DFT results

| Crystal | Space group | Case | Method | Remark | Result |
|---|---|---|---|---|---|
| Mo₂Si₈TiW | P4/mmm | - | HSE06 hybrid DFT | - | volume per atom 13.4 Å³ per atom |
| C₂TaV₂ | R3̄m | constrained to the HfV₂C₂ lattice | DFT (PBEsol) | - | mean density of states in a window of roughly ±0.2 eV centred on E_F 0.577 states/eV per atom |
| GaIrRhSc | F4̄3m | constrained to the ScIrCoGa lattice | BEEF-vdW | without LO-TO splitting | highest-frequency Γ mode without LO–TO splitting 291 1/cm |
| GeO₆Sr₂Ti | Fm3̄m | - | rigid-ion Morse (force field) | - | volume per atom 11.6 Å³ per atom |
| BN₂Na₂Rb | I4/mmm | - | rev-vdW-DF2 | - | stiffness matrix element C33 66.95 GPa; stiffness matrix element C44 9.41 GPa; Poisson's ratio (Hill) 0.330; polycrystalline longitudinal sound velocity 4.776 km/s; speed of sound (shear waves, polycrystal) 2.408 km/s; θ_D from elastic constants 320.4 K |
| ordered AlAs₀.₈Sb₀.₂ | I4̄ | -0.8% axial strain in the [001] direction | BLYP | - | calculated min. direct gap 2.072 eV |
| BiO₆Sr₂Ta | Fm3̄m | - | PET-OMat-S (machine-learned potential) | - | lowest optical phonon frequency at Γ (imaginary shown as negative) -194.6 1/cm |
| MgSnBr6 | R-3 | - | DFT (PBEsol) | - | volume per atom 28.0 Å³ per atom |
| calcium dioxide | Pna2₁ | - | r2SCAN meta-GGA | without LO-TO splitting | highest-frequency Γ mode without LO–TO splitting 889 1/cm |
| CrMo₂Pt₆Zn₃ | Cmmm | - | r2SCAN meta-GGA | not the ground state; without LO-TO splitting | highest-frequency Γ mode without LO–TO splitting 241 1/cm |
| MoZr | P4/nmm | - | r2SCAN meta-GGA | - | phonon-limited basal-plane resistivity at room temperature 22.69 μΩ-cm; ρ_c (phonon-limited, 300 K) 35.56 μΩ-cm; λ_e-ph 0.650; electronic mean free path ℓ at room temperature 4.122 nm |
| Ni2AuAg | Fm-3m | on the lattice of Ni2AuSn | MACE-MPA-0 (machine-learned potential) | without LO-TO splitting | highest-frequency Γ mode without LO–TO splitting 166 1/cm |
| MoPt4 | I4/m | -1% biaxial strain in the (001) plane | PET-OMat-S (machine-learned potential) | - | strain energy E_s 2.906 meV atom⁻¹; mean in-plane stress (negative in compression) -3.088 GPa |
| Y2Ni2GeSi | P-6m2 | - | HSE06 hybrid DFT | doubtful: it includes the strain energy of another functional's geometry | formation energy per atom -0.81 eV atom⁻¹ |
| AlAsGa₂P₂ | Cm | -0.8% axial strain in the [100] direction | DFT (PBEsol) | - | calculated min. direct gap 1.399 eV |
| BaO₉Sn₂Sr₂Zr | P3m1 | - | r2SCAN meta-GGA | - | calculated VBM–CBM gap 3.81 eV |
| In₂LaPdSi | Imm2 | - | PET-OMat-S (machine-learned potential) | - | volume per atom 22.6 Å³ per atom |
| AgCoP | F-43m | on the lattice of RhCoP | SCAN+rVV10 | - | net magnetic moment μ 0.43 μ_B/atom |
| Mg₄O₅Se₃ | R3 | - | DFT (PBEsol) | - | hole eff. mass (directional harmonic avg.) 1.697 m_0; highest Γ-point phonon frequency of the simulation cell 766.9 1/cm |
| Nb₂Pt | I4/mcm | at a pressure of 3 GPa | r2SCAN meta-GGA | - | lattice parameter a 6.361 Å; c lattice constant 5.185 Å; density 12.06 g cm⁻³; mean nearest-neighbor separation 2.691 Å; shortest Nb–neighbor distance in the first coordination shell 2.740 Å; longest Nb bond length in the first coordination shell 2.744 Å |
| AgCuPtZn | P4mm | - | AM05 | - | mean density of states in a window of roughly ±0.2 eV centred on E_F 0.270 states/eV per atom; average Fermi velocity 9.300 10⁵ m/s |
| ordered Cd₀.₂₅Hg₀.₂₅Zn₀.₅Se | Amm2 | - | PET-OMat-S (machine-learned potential) | without LO-TO splitting | highest-frequency Γ mode without LO–TO splitting 187 1/cm |
| TiNi6Cd | P4/mmm | - | DFT (PBEsol) | - | net magnetic moment μ 0.13 μ_B/atom |
| ordered In₀.₂₅Al₀.₇₅P₀.₅As₀.₅ | R3m | - | r2SCAN meta-GGA | without LO-TO splitting | highest-frequency Γ mode without LO–TO splitting 454 1/cm |
| ordered BeCd₀.₅Zn₁.₅Te₃ | P3m1 | - | r2SCAN meta-GGA | - | total (electronic + ionic) dielectric constant 9.9 |
| MgRb₂Sb₂Sr | P4̄m2 | constrained to the Rb₂CaMgSb₂ lattice | AK13 | - | calculated VBM–CBM gap 2.70 eV |
| Ba₂BiO₆Os | R3̄ | - | DFT (PBEsol) | not the ground state | net magnetic moment μ 0.30 μ_B/atom |
| Fe₃N₂ | I4/mmm | +1.5% axial strain in the [100] direction | rev-vdW-DF2 | not the ground state | mean density of states in a window of roughly ±0.4 eV centred on E_F 1.192 states/eV per atom; largest single-site spin moment (m_max) 2.465 μ_B |
| BaCaAlAu2 | I-4m2 | on the lattice of BaCaMgAu2 | r2SCAN meta-GGA | - | mean nearest-neighbor separation 3.054 Å; average of the 8 shortest interatomic distances from the Al site 3.095 Å |
| CV₂ | P3̄m1 | -1.2% axial strain in the [112̄0] direction | PET-MAD-S 1.6 (machine-learned potential) | - | strain energy E_s 2.238 meV atom⁻¹; applied uniaxial stress (σ > 0 for tension) -5.371 GPa |
| BiCu₂LiS₄ | I4̄2m | (001) plane strained biaxially by -1.5% | HSE06 hybrid DFT | - | volume per atom 20.8 Å³ per atom |
| CsKRb2Te2 | P-3m1 | - | DFT (PBEsol) | - | calculated min. direct gap 1.559 eV |